ZrNb2C2 in No. 71 by r²SCAN -> volume 14.2 Å³ per atom
KMo2O4 in No. 15 by r²SCAN -> shear modulus 45 GPa, Young's modulus 119 GPa
SrRhPtSi in Cmcm by r²SCAN -> net moment 0.00 μB per atom
HfZrC in No. 156, (01-11) face by r²SCAN -> surface energy 1.94 J/m²
FeInTeO6 in No. 150 by HSE -> calculated band gap 3.73 eV
ErMgAg in No. 189, (0001) face by r²SCAN -> surface energy 1.10 J/m²
zinc-blende ZnS in F-43m by HSE -> calculated least direct gap 3.28 eV, density 4.05 g/cm³, energy above competing phases -604 meV/atom [experiment: band gap = 3.7 eV (sphalerite, 0 K), density = 4.09 g/cm³ (β, 300 K)]
LiTa2N3 in No. 12 by r²SCAN -> density 11.33 g/cm³, energy above competing phases 58 meV/atom, cohesive energy 6.60 eV/atom, states at Fermi level 0.28 per eV per atom
Li3Ta8Co8Ga3Sn5 in No. 160 by r²SCAN -> volume 15.2 Å³ per atom
AcGa2 in No. 191, (10-11) face by r2SCAN+rVV10 -> surface energy 1.08 J/m²
Al2Si2O7 in No. 14 by HSE -> calculated least direct gap 7.16 eV
PdCr2O6 in No. 136 by r²SCAN -> shear modulus 108 GPa, Young's modulus 283 GPa
Ti2Pt2PbSn in No. 115, (001) face by r2SCAN+rVV10 (remark: may be polar) -> surface energy 2.00 J/m²
CsIr2Al9 in P4/mbm by r²SCAN -> calculated band gap 0.00 eV
Nb3WOs in No. 166, (11-26) face by r²SCAN -> work function 3.93 eV
Y5AgAlBi in No. 69 by r²SCAN -> bulk modulus 58 GPa